First-principles data

LiTiO2 (space group I41/amd) / r²SCAN / maximum local moment m_max: 0.29 μ_B / saturation magnetic polarisation J_s: 0.00 T / Fermi-level spin polarization magnitude: 0.00 % / magnetic energy difference ΔE = E_other − E_FM (lowest-energy other order): -5 meV per magnetic atom
rhombohedral Mg₃TeO₆ (space group R3) / HSE06 / computed VBM–CBM gap: 5.04 eV
tetragonal LiY₂Br₃ (space group I4/mmm) / r²SCAN / incompressibility: 28 GPa
monoclinic CoRhGe₂ (011) (space group P2₁/m) / RPBE / RPBE-calculated hydrogen adsorption energy ΔE_H*: -0.26 eV / RPBE-calculated sulfur adsorption energy ΔE_S*: -0.75 eV / hydrogen adsorption energy minus sulfur adsorption energy calculated with the RPBE functional: 0.49 eV
orthorhombic Li₂HgSiO₄ (space group Pmn2₁) / evGW0 from r2SCAN / minimum direct band gap (evGW0): 4.65 eV
orthorhombic In₂SnO₅ (110) (space group Cmcm) / r²SCAN / ionization potential: 6.74 eV
tetragonal Ni₃Ga₃Al (space group I4₁/acd) / RPBE / RPBE-calculated hydrogen adsorption energy ΔE_H*: -0.34 eV
Ba4Ge3O10 (space group C2/c) / PBEsol / magnetization M: 0.00 μB per atom
Gd2Th2UO10 (space group Immm) / r²SCAN / ΔH_f: -3.87 eV atom⁻¹
tetragonal CrNb₅O₆ (space group P4/mmm) / r²SCAN / incompressibility: 240 GPa
monoclinic HgIn₂(P₂S₆)₂ (space group P2) / the study of doping limits (r2SCAN+rVV10, against HSE06's band edges) / n-type doping limit (E_CBM − E_F): 0.53 eV
corundum-type V₂O₃ (011̄2) (space group R3̄c) / r²SCAN (remark: on (01−12), next to O and V) / r2SCAN final-state (FS) energy of H₂ split into neighbouring adsorbates: 0.31 eV
orthorhombic CuTi₁₉N₂₀ (space group Imma) / r²SCAN / incompressibility: 289 GPa
tetragonal Er₅Ni₂Ru₄Sn₄Si₄Te₂ (space group I4/mmm) / r²SCAN / cell volume per atom: 19.9 Å3/atom
K3LiMgAlSbAs2 (space group Ibam) / r2SCAN+rVV10 / modulus of rigidity: 18 GPa / Young's modulus (Y): 45 GPa
monoclinic NbWO₅ (space group C2/m) / r2SCAN+U / computed lowest direct bandgap: 1.63 eV
hexagonal Mg₂Cu₃Be (112̄2) (space group P6₃/mmc) / PBEsol / work function: 4.11 eV
NaBH4 (space group P42/nmc), (110) surface / band alignment in G0W0 (on r2SCAN's bands) / G0W0 ionization potential of the most stable surface: 9.37 eV / depth of the G0W0 conduction band minimum below the vacuum level at the most stable surface: -0.37 eV
monoclinic SbO₂F (space group C2/c) / HSE06 / computed lowest direct bandgap: 3.48 eV / computed SOC-corrected band gap: 3.35 eV / density ρ: 5.59 g/cm^3 / formation energy ΔE_cp relative to the most competing phases: 46 meV per atom
monoclinic BaLaRhTiO₆ (space group P2₁/m) / an optimally tuned hybrid (PBE-based, with a spin-orbit correction) / computed direct–fundamental bandgap difference (optimally tuned hybrid functional): 0.01 eV
tetragonal Hf₃Si₄Se₂ (space group I4/mmm) / r2SCAN+rVV10 / density ρ: 8.29 g/cm^3 / formation energy ΔE_cp relative to the most competing phases: 58 meV per atom / cohesive energy per atom: 5.86 eV atom⁻¹ / Fermi-level density of states: 0.27 per eV per atom
orthorhombic Cd₅Fe₆O₁₄ (space group Cmc2₁) / r²SCAN / modulus of rigidity: 24 GPa / Young's modulus (Y): 67 GPa
orthorhombic CuZnBeGaS₄ (120) (space group P222₁) / r2SCAN+rVV10 / specific surface energy: 0.73 J/m²
Bi4O9 (space group R-3m) / r²SCAN / ΔH_f: -0.88 eV atom⁻¹